Task: estimate the DFT (PBE) result for a neutral vacant Ga site (Va_{Ga}) in In₂GaAlSb₄ (space group R3m, rhombohedral) (32-site supercell).
Answer: theoretical E_LUMO − E_HOMO 0.000 eV

Q: What does PBE+D3(BJ) give for neutral Se on the Mo site (Se_{Mo}) in WMoS₂Se₂ (space group P-6m2, hexagonal) (24-site supercell)?
A: The theoretical E_LUMO − E_HOMO is 0.000 eV.

Task: estimate the PBEsol0 result for Ti substituting for Al (next to 1 As and 3 P) in GaAl3P2As2 (space group P1) (1 in 12).
Answer: theoretical E_LUMO − E_HOMO 2.362 eV, total spin magnetic moment of the cell 1 Bohr magnetons and maximum spin magnetic moment on a single atom 0.847 Bohr magnetons

Q: What does DFT-LDA give for Mg incorporated on the Si sublattice (Mg_{Si}) (site 2 of 5) in SnSi₅ (space group P3m1, trigonal) (substituted fraction x = 1/20)?
A: The theoretical E_LUMO − E_HOMO is 0.000 eV.

Task: estimate the DFT (PBE) result for Sb incorporated on the Bi sublattice (Sb_{Bi}) (next to 2 La, 7 Li and 1 Y) in Li₆LaYBi₄ (space group P2/m, monoclinic) (substituted fraction x = 1/8).
Answer: theoretical E_LUMO − E_HOMO 0.000 eV

Task: estimate the PBEsol+D3 result for neutral Se on the Bi site (Se_{Bi}) (next to 3 S and 3 Se) in Bi₂Sb₂S₃Se₃ (space group Cm, monoclinic) (30-site supercell).
Answer: theoretical E_LUMO − E_HOMO 0.000 eV

Q: What does rSCAN give for a neutral vacant Ge site (Va_{Ge}) (site 8 of 8) in SnSi₃Ge₄ (space group Cm, monoclinic) (48-site supercell)?
A: The theoretical E_LUMO − E_HOMO is 0.000 eV.

Q: What does HSE06 hybrid DFT give for a neutral Ge vacancy in zinc-blende SiGe (space group F-43m) (32-atom cell)?
A: The theoretical E_LUMO − E_HOMO is 0.000 eV.

Q: What does HSE06 hybrid DFT give for a neutral vacant Ge site (Va_{Ge}) in HfZrGeTiO₈ (space group I-4, tetragonal) (60-site supercell)?
A: The theoretical E_LUMO − E_HOMO is 2.180 eV, the total spin magnetic moment of the cell is 4 Bohr magnetons and the maximum spin magnetic moment on a single atom is 0.730 Bohr magnetons.

Q: What does revTPSS give for Sb incorporated on the Ge sublattice (Sb_{Ge}) in GeSi₃ (space group Amm2, orthorhombic) (doped at 1 in 8, biaxially strained by +0.75% in the (11-20) plane)?
A: The theoretical E_LUMO − E_HOMO is 0.000 eV.

Task: estimate the HSE06 hybrid DFT result for RbSn₂AsBr₂ (space group P-6m2, hexagonal) (remark: doubtful: the step to a band edge, which was taken from another method's bands, may not hold here).
Answer: theoretical E_LUMO − E_HOMO 0.058 eV

Task: estimate the DFT (PBE) result for InGaSb₂ (space group P-4m2, tetragonal).
Answer: theoretical E_LUMO − E_HOMO 0.000 eV

Q: What does DFT (PBE) give for Zn incorporated on the Ga sublattice (Zn_{Ga}) in Ga₂AlNAs₂ (space group I-4m2, tetragonal) (substituted fraction x = 1/10)?
A: The theoretical E_LUMO − E_HOMO is 0.000 eV.

Q: What does PBE0 give for a neutral F interstitial in HfTiSi2O8 (space group Cmmm) (24-atom cell)?
A: The theoretical E_LUMO − E_HOMO is 2.498 eV, the total spin magnetic moment of the cell is 1 Bohr magnetons and the maximum spin magnetic moment on a single atom is 0.411 Bohr magnetons.

Task: estimate the vdW-DF-cx result for Hg₄Te₃Se (space group P-43m, cubic).
Answer: theoretical E_LUMO − E_HOMO 0.000 eV

Task: estimate the DFT (PBEsol) result for Sb incorporated on the Ge sublattice (Sb_{Ge}) in Si₇Ge (space group P-43m, cubic) (substituted fraction x = 1/4).
Answer: theoretical E_LUMO − E_HOMO 0.000 eV

Task: estimate the DFT (PBEsol) result for Ti incorporated on the Ca sublattice (Ti_{Ca}) (8-fold site) in Ca₂SrMgSi₂ (space group P2₁/c, monoclinic) (substituted fraction x = 1/8).
Answer: theoretical E_LUMO − E_HOMO 0.000 eV

Task: estimate the DFT-LDA result for Li incorporated on the Ge sublattice (Li_{Ge}) in orthorhombic GeS (Li doping level: 25%).
Answer: theoretical E_LUMO − E_HOMO 0.000 eV

Q: What does DFT (PBEsol) give for Se incorporated on the As sublattice (Se_{As}) in GaAlAsSb (space group R3m, rhombohedral) (biaxially strained by +2% in the ordered crystal's own (0001) plane, 1 out of 7)?
A: The theoretical E_LUMO − E_HOMO is 0.000 eV.

Task: estimate the HSE06@PBE result for the neutral As self-interstitial (Asᵢ) in Al₄As₃P (space group P-43m, cubic) (64-site supercell).
Answer: theoretical E_LUMO − E_HOMO 0.821 eV, total spin magnetic moment of the cell 1 Bohr magnetons and maximum spin magnetic moment on a single atom 0.224 Bohr magnetons

Q: What does HSE06@PBE give for the neutral N self-interstitial (Nᵢ) in β-Ge₃N₄ (space group P6₃/m, hexagonal) (28-site supercell)?
A: The theoretical E_LUMO − E_HOMO is 2.112 eV, the total spin magnetic moment of the cell is 1 Bohr magnetons and the maximum spin magnetic moment on a single atom is 0.290 Bohr magnetons.

Q: What does DFT (PBE) give for the neutral Sb self-interstitial (Sbᵢ) in B₃P₂Sb (space group P3m1, trigonal) (24-site supercell)?
A: The theoretical E_LUMO − E_HOMO is 0.000 eV.

Task: estimate the AM05 result for a neutral Na vacancy (11-fold site) in Na6PBi (space group P-6m2) (24-atom cell).
Answer: theoretical E_LUMO − E_HOMO 0.000 eV

Q: What does r2SCAN meta-GGA give for S incorporated on the P sublattice (S_{P}) (site 1 of 2) in In₅P₃Sb₂ (space group Cm, monoclinic) (substituted fraction x = 1/9)?
A: The theoretical E_LUMO − E_HOMO is 0.000 eV.